ZnInGaO4 in R3m, Pt on the Zn site, RTA at 300 K, ordered configuration, 1×10²⁰ cm⁻³ defects in the +2 charge state with 2 unpaired electrons each, without scattering by free carriers by HSE06 (partly with r²SCAN force constants) + T-matrix and Boltzmann transport (remark: the same calculation in r2SCAN missed its lab check on dopants that give free carriers; the defect's scattering is probably a little low; leaves out scattering by the defect's spin or reorientation; the real, disordered material conducts heat much less well) => cut-off frequency below which phonon modes account for 50% of the lattice heat conduction 1.4 THz, phonon mean-free-path threshold below which 50% of heat conduction occurs 160 nm